Calculated properties

According to r2SCAN+rVV10, the reaction In-O + HCl → In-Cl + H-O of one molecule with one In-O bond in amorphous InGaZnO4 (at one 2.2 Å bond picked as typical, with the attacked In bonded to 5 O, and the leaving O to 2 Zn and 2 In at angles of 103°, 104° and 105° to the bond) (remark: this method missed its lab check on reaction energies; a learned potential made the glass; other bonds change too; the search is unsure in glasses with a metal; the molecule falls apart with no barrier) has a free energy of reaction (each gas at 1 bar, 25 °C) of 1.36 eV, a free energy of reaction (each gas at 1 bar, 400 °C) of 1.96 eV and a free energy of reaction (each gas at 1 bar, 900 °C) of 2.74 eV.

According to r2SCAN+rVV10, the reaction Si-O + CH3OH → Si-OCH3 + H-O of one molecule with one Si-O bond in porous organosilicate glass (SiCOH) with two methyl groups to three Si (modelled as Si27C18O45H54) (at one 1.64 Å bond picked for a low transition state, with the attacked Si bonded to 3 O and 1 C, and the leaving O to 2 Si at an angle of 128° to the bond) (remark: this method missed its lab check on reaction energies; the glass is a bond-switching model) has a free energy of reaction (each gas at 1 bar, 25 °C) of 0.18 eV, a free energy of reaction (each gas at 1 bar, 400 °C) of 0.80 eV and a free energy of reaction (each gas at 1 bar, 900 °C) of 1.57 eV.

According to r2SCAN+rVV10, the reaction Si-C + HCl → Si-Cl + H-C of one molecule with one Si-C bond in amorphous silicon oxycarbide with 9% C and no H (modelled as Si42C10O64) (at one 1.89 Å bond picked as typical, with the attacked Si bonded to 3 O and 1 C, and the leaving C to 4 Si at angles of 107°, 114° and 117° to the bond) (remark: this method missed its lab check on reaction energies; the glass is a bond-switching model) has a free energy of reaction (each gas at 1 bar, 25 °C) of 2.41 eV, a free energy of reaction (each gas at 1 bar, 400 °C) of 3.03 eV and a free energy of reaction (each gas at 1 bar, 900 °C) of 3.84 eV.